First-principles data

crystal, symmetry, case, method, result
In₄SeS, "Pm, No. 6", -, PBEsol, density of states N(E) averaged over approximately EF ± 0.4 eV 0.286 states/eV per atom; mixing enthalpy with respect to Cmcm In₂Se and Cmcm In₂S 5.265 meV per atom
HfGa2-type TiAl₂, -, "Ag dopant on a Ti site, 1 in 8", PBEsol, density of states N(E) averaged over approximately EF ± 0.4 eV 0.458 states/eV per atom
La4Zr3TiSi4, I-42m, -, r2SCAN, volume 24.5 Å^3/atom
thallium gallium fluoride (TlGaF₆), "R3̄, No. 148", "Al dopant on a Ga site, 1 in 4", r2SCAN, calculated largest spacing between adjacent energy levels near the Fermi level 3.619 eV; calculated occupied-unoccupied gap 3.619 eV